DFT results

r2SCAN with HSE06's shift run on amorphous H45C35Si20 at 2.298 g/cm³ (remark: a learned potential made the glass; this method failed a lab check: refractive index) finished: RI at 633 nm = 2.231
r2SCAN with HSE06's shift run on non-crystalline silicon aluminum phosphorus oxide (Al/(Si+Al+P) = 0.13, P/(Si+Al+P) = 0.08) (remark: a learned potential made the glass) finished: calculated Tauc band gap = 7.37 eV, RI at 633 nm = 1.492
r2SCAN with HSE06's shift run on non-crystalline Ge–Te–S (35 at.% Ge, 50 at.% Te and 15 at.% S) (remark: a learned potential made the glass) finished: RI at 1550 nm = 3.880
r2SCAN+rVV10 run on non-crystalline AlMgSiOx (Al:Mg:Si = 56:24:20) (remark: a learned potential made the glass) finished: material density = 2.999 g/cc, Young's modulus = 130 GPa, average cation coordination = 4.48, mean nearest-neighbour bond distance = 1.831 Å, energy of formation from the elements = -3.11 eV atom⁻¹
r2SCAN with HSE06's shift run on non-crystalline La-Zr-O-N (cation ratio La:Zr = 50:50, N/(N+O) = 0.3) (remark: a learned potential made the glass) finished: calculated Tauc band gap = 3.37 eV, RI at 633 nm = 2.329
r2SCAN with HSE06's shift run on amorphous Sb50Ge15Se35 (remark: a learned potential made the glass; this method failed a lab check: Tauc gap, between like materials) finished: calculated Tauc band gap = 0.432 eV
r2SCAN+rVV10 run on non-crystalline Sb–Se (52 at.% Sb and 48 at.% Se) (remark: a learned potential made the glass) finished: material density = 5.467 g/cc, Young's modulus = 22.9 GPa, average coordination number Z = 2.63, mean nearest-neighbour bond distance = 2.712 Å, energy of formation from the elements = -0.114 eV atom⁻¹
r²SCAN run on non-crystalline Ge–Sb–Te–Se (11 at.% Ge, 25 at.% Sb, 29 at.% Te and 35 at.% Se) (remark: a learned potential made the glass) finished: static dielectric constant = 24.3
r2SCAN with HSE06's shift run on non-crystalline SiBYAlOx (Si:B:Y:Al = 50:22:18:10) (remark: a learned potential made the glass) finished: calculated Tauc band gap = 6.62 eV, RI at 633 nm = 1.585
r2SCAN with HSE06's shift run on non-crystalline Ge–Sb–Se (25 at.% Ge, 20 at.% Sb and 55 at.% Se) (remark: a learned potential made the glass; this method failed a lab check: Tauc gap, between like materials) finished: calculated Tauc band gap = 0.978 eV
r2SCAN+rVV10 run on amorphous As9Se51Te40 (remark: a learned potential made the glass) finished: material density = 5.001 g/cc, Young's modulus = 16.0 GPa, average coordination number Z = 2.17, mean nearest-neighbour bond distance = 2.569 Å, energy of formation from the elements = 0.0751 eV atom⁻¹
r2SCAN+rVV10 run on non-crystalline SiBCaAlOx (Si:B:Ca:Al = 30:25:25:20) (remark: a learned potential made the glass) finished: material density = 2.561 g/cc, Young's modulus = 67.5 GPa, average cation coordination = 4.36, mean nearest-neighbour bond distance = 1.891 Å, energy of formation from the elements = -3.04 eV atom⁻¹
r²SCAN run on non-crystalline WTiB (atomic ratio W:Ti:B = 50:10:40) (remark: a learned potential made the glass) finished: material density = 13.79 g/cc, average coordination number Z = 11.3, mean nearest-neighbour bond distance = 2.581 Å, energy of formation from the elements = -0.0709 eV atom⁻¹
r²SCAN run on amorphous W53Ir30B10N7 (remark: a learned potential made the glass) finished: material density = 18.28 g/cc, average coordination number Z = 11.3, mean nearest-neighbour bond distance = 2.711 Å, energy of formation from the elements = 0.0535 eV atom⁻¹
r2SCAN with HSE06's shift run on non-crystalline aluminum bismuth lanthanum oxide (Bi/(Al+Bi+La) = 0.35, La/(Al+Bi+La) = 0.14) (remark: a learned potential made the glass) finished: calculated Tauc band gap = 3.78 eV, RI at 633 nm = 2.049
r2SCAN with HSE06's shift run on non-crystalline Ge–Te–S (33 at.% Ge, 29 at.% Te and 38 at.% S) (remark: a learned potential made the glass) finished: RI at 1550 nm = 2.993